DFT results

## FeCoNi2Pt4 in #139
PBEsol results
bulk modulus: 249 GPa

## Fe5Ge in #164
PBEsol results
bulk modulus: 204 GPa

## Ta in #229
PET-MAD-S 1.6 (machine-learned potential) results
bulk modulus: 136 GPa
measured: bulk modulus = 196.3 GPa

## CdSnO3 in R3c
SevenNet-0 (machine-learned potential) results
bulk modulus: 148 GPa
measured: CdSnO3 (phase not stated): bulk modulus = 185 GPa

## InGa3As2Sb2 in #8
r2SCAN results
bulk modulus: 57 GPa

## Fe4Pt5Ni4 in #87
PBEsol results
bulk modulus: 226 GPa

## Cu10Hg4AlGa in Cmmm
PET-OMAD-S (machine-learned potential) results
bulk modulus: 120 GPa

## In2AlGaS4 in C2
PET-OMat-S (machine-learned potential) results
bulk modulus: 15 GPa

## BaAgZn2 in R3m
PET-OMAD-S (machine-learned potential) results
bulk modulus: 42 GPa

## Ga7AlP4As4 in #156
MACE-MPA-0+D3(BJ) (machine-learned potential) results
bulk modulus: 83 GPa

## Sc6CuTe2 in #189
PBEsol results
bulk modulus: 79 GPa

## Rb2SnBrCl5 in #107
PET-OMat-S+D3(BJ) (machine-learned potential) results
bulk modulus: 15 GPa